formula, symmetry, system, method, remark, result
the gas-phase dissociative electron attachment e⁻ + Rh(dmae) → Rh⁻ + dmae, -, dmae: 2-dimethylaminoethoxo, CCSD(T)//ωB97X-D3(BJ), not checked against measurements; a ground state's spin is unsure; an atom's spin-orbit lowering may be too small, thermochemical threshold at 0 K 2.35 eV
interstitial H at the coincident interface between NiSi2(111) with Si termination and TiN(111) with N termination, -, "area per solute 0.88 nm², supercell with 7:12 surface cells, rotation angle 10.9°, in-plane strains in TiN of -2.8% and -2.8%", DFT (r2SCAN), "this method missed its lab check; an idealized interface, with no sites tried inside the TiN; the conductor would break within itself first; the fracture surfaces are metastable", "effect of solute on work of separation, per solute atom, Rice-Wang (positive = cohesion-enhancing, negative = embrittling), TiN-side fracture surface carrying the solute -1.45 eV; change in work of separation per unit area, solute on the TiN fracture surface -0.26 J m⁻²"
Os, P6_3/mmc, "freestanding 1.08 nm (0001) film, 5-atomic-layer slab, ordered O adsorption on the top side at a coverage of 7.7 × 10¹⁴ atoms/cm², conduction along [1-100] at 300 K", RPBE on rescaled r²SCAN geometries, not checked against measurements, ballistic electrical conductance per unit width with a rigid -0.2 eV shift of the Fermi level 16.3 G₀/nm; ballistic electrical conductance per unit width with a rigid -0.1 eV shift of the Fermi level 16.9 G₀/nm; ballistic electrical conductance per unit width with a rigid +0.1 eV shift of the Fermi level 16.7 G₀/nm; ballistic electrical conductance per unit width with a rigid +0.2 eV shift of the Fermi level 17.1 G₀/nm
clean Mo(110), -, "surface Mo atom (bonded to 2 H and 10 Mo, and to 2 C of the adsorbate; level with the adsorbate-free surface's top heavy atom) beside reacted SiH3(NEt2) (split into C4H11NSi (on Mo) and 2 × H (on Mo)), surface coverage 0.89 nm⁻²", r²SCAN ΔSCF on r²SCAN+rVV10 geometries, "its lab check passed, but had no case like this; other products may be lower", "binding energy of the Mo 3d5/2 photoemission line (zero at the Fermi level, calibrated using one measured line) 227.93 eV; XPS chemical shift of Mo 3d5/2 from the substrate component 0.03 eV; initial-state term of ΔE_B(Mo 3d5/2) relative to the substrate line 0.22 eV; final-state contribution to the Mo 3d5/2 core-level shift relative to the substrate peak -0.19 eV"